Calculated properties

H$_{2}$F$_{3}$⁻-mediated Si–O bond scission in the SiO$_{2}$ model cluster Si(OH)F$_{2}$-OSiH$_{3}$ in water, 3 added explicit waters, c(etchant) = 1 mol/L, along the associative path by PBE0-D3(BJ)/SMD//B3LYP-D4 (remark: this method missed its lab check) => free energy of intermediate 1 (adduct) at 25 °C with respect to the separated reactants 2.6 kJ mol⁻¹
H3PO4-mediated Si–N bond cleavage in the Si(OH)3-NHSi(OH)3 cluster model of SiN_x in water, 3 additional explicit water molecules, 1 M etchant, associative mechanism by LC-ωPBE-D3(BJ)/SMD//B3LYP-D4 (remark: this method missed its lab check) => free energy of intermediate 1 (adduct) at 25 °C with respect to the separated reactants 11.8 kJ mol⁻¹, Gibbs free energy of the second intermediate (adduct) relative to the separated reactants at 25 °C 14.5 kJ mol⁻¹, TS3 free energy vs. free reactants (H transfer with Si-N bond rupture, 25 °C) 27.4 kJ mol⁻¹